First-principles data

Calculations on the neutral Hg vacancy (site 1 of 2) in MgCd₂Hg₂Te₅ (Cm) (30-site supercell, all Δμ = 0 relative to the elemental phases) with AM05 (remark: doubtful: it includes the strain energy of another functional's geometry) yield a ΔEf of 2.05 eV. With LDA, we obtain for YIrGe (Pnma) a DOS near EF (about ±0.4 eV) of 0.440 states/eV per atom. Calculations on a neutral P vacancy (next to 4 Nb and 2 Ta) in TaNbAsP (Pc) (32-atom cell) with HSE yield a theoretical energy of the lowest unoccupied state relative to the highest occupied state of 0.000 eV. Calculations on Pd₅Ag₂Au (Cmmm) with LDA yield a volume of 14.9 Å³ per atom. With HSE, we obtain for HfWN (P3m1) a theoretical energy band gap of 0.00 eV. With r²SCAN, we obtain for the neutral Cd vacancy in Cd₂SnO₄ (cadmium orthostannate) (C2/m) (28-site supercell, all Δμ = 0 relative to the elemental phases) (remark: doubtful: it includes the strain energy of another functional's geometry) a ΔEf of 5.24 eV. Calculations on the (001) surface plane of Ca₂PN₃ (Cmce) (5.6 Å thick layer) with HSE yield an average nearest-neighbour interatomic distance of 1.855 Å, a geometric slab thickness excluding atomic radii of 4.409 Å and a minimum interatomic distance of 1.595 Å. With HSE, we obtain for Sc₄Zr₅ (I4/mmm) a DOS near EF (about ±0.4 eV) of 1.014 states/eV per atom. Calculations on Cu-site Cd in Cu₂Al₃ (P-3m1) (1 out of 12) with r2SCAN-L yield a DOS near EF (about ±0.4 eV) of 0.280 states/eV per atom. With HSE12s, we obtain for the (10-10) surface plane of HfAgZn (P-62m) (20.1 Å thick layer) a theoretical energy band gap of 0.00 eV. With rVV10, we obtain for a 2D sheet of SiBiTe₃ (P-31m) (number of layers: 1) a formation enthalpy of -0.06 eV per atom. With LDA, we obtain for Mg₂Co₂Ge (P4/mbm) a DOS near EF (about ±0.4 eV) of 0.658 states/eV per atom and a maximum local spin moment of 0.000 μB. With r²SCAN, we obtain for Al₂Ga₂N₂PSb (Amm2) a DOS near EF (about ±0.4 eV) of 0.142 states/eV per atom and a ΔE_mix vs. Amm2 Ga₄N₂PSb and Amm2 Al₄N₂PSb of 7.366 meV/atom. With TASK, we obtain for N-site O (site 2 of 4) in SnSi₂N₄ (Cc) (1 out of 16) a total magnetization of the cell of 1 μB and a maximum local spin moment of 0.334 μB. With r2SCAN+rVV10, we obtain for Mn-site Ni in MnCo₂Ge (Fm-3m) (1 out of 8) a substitutional energy of 0.76 eV. Calculations on a (10-10) film of MgRh2 (about 13 Å thick) with r²SCAN yield a DOS near EF (about ±0.2 eV) of 0.768 states/eV per atom. With GGA-PBEsol, we obtain for the (001) surface plane of SnTe₃ (P4/nmm) (12.9 Å thick layer) a γ_surf of 0.16 J m⁻². With BEEF-vdW, we obtain for Re substituting for Pd in Pd2In3 (P-3m1) (1 in 12) (remark: doubtful: it includes the strain energy of another functional's geometry) a substitutional energy of 2.64 eV. Calculations on Rb₃Ag₃As₂ (R-3m) with WC yield an electron band mass of 0.29 mₑ. Calculations on Se-site Te (3-fold site) in Chevrel-phase SrMo₆Se₈ (1 out of 16) with r²SCAN yield a unit-cell edge length a of 9.659 Å, a c of 12.29 Å, a mean dopant–neighbour distance over the 3 closest atoms of 2.673 Å and a lattice volume change on a per-atom basis of 1.316 %. Calculations on the (010) surface plane of Ta₁₁W (Cmmm) (6.9 Å thick layer) with r2SCAN+SOC yield a DOS near EF (about ±0.2 eV) of 1.267 states/eV per atom. Calculations on the (100) surface of CaNi4Sb2 (P42/mnm) (7.5 Å film) with LDA yield an E_vac − EF of 4.28 eV. Calculations on C15 TaV2 (Fd-3m) with SG4 yield a DOS near EF (about ±0.4 eV) of 1.342 states/eV per atom. With LDA, we obtain for ZrNb₃V₈ (P3m1) a DOS near EF (about ±0.4 eV) of 1.192 states/eV per atom. Calculations on Te-site Bi (10-fold site) in La₂STe₂ (Cmc2₁) (1 out of 12) with r2SCAN+D3(BJ)-ATM yield a theoretical maximum bandgap in the neighbourhood of the Fermi energy of 0.672 eV and a theoretical energy of the lowest unoccupied state relative to the highest occupied state of 0.672 eV. Calculations on the (100) surface plane of CdHg₄Se₄Te (I-4m2) (6.6 Å thick layer) with SCAN+rVV10 yield an ionisation energy of 5.18 eV. With v2-sregTM, we obtain for the (100) surface plane of SrRuSb₂ (P4/nmm) (8.7 Å thick layer) an E_vac − EF of 3.91 eV. Calculations on the (110) surface plane of Mg₄Sc₃Ag (P4/mmm) (9.8 Å thick layer) with LDA yield a DOS near EF (about ±0.2 eV) of 1.137 states/eV per atom. Calculations on the (100) surface plane of CeRu₂P₂ (I4/mmm) (4.0 Å thick layer) with GGA-PBEsol yield a DOS near EF (about ±0.2 eV) of 1.000 states/eV per atom. With HSE, we obtain for a neutral Hg vacancy (site 1 of 2) in Cd2HgTe3 (P3m1) (36-atom cell) a theoretical energy of the lowest unoccupied state relative to the highest occupied state of 0.000 eV. Calculations on neutral antisite Ca on the Cu sublattice (5-fold site) in CaCu₂P₂ (P4/nmm) (30-site supercell, all Δμ = 0 relative to the elemental phases) with rVV10 (remark: doubtful: it includes the strain energy of another functional's geometry) yield a ΔEf of 1.07 eV. With rev-vdW-DF2, we obtain for NbSn₂PtSe₈ (P2/m) a volume of 24.5 Å³ per atom.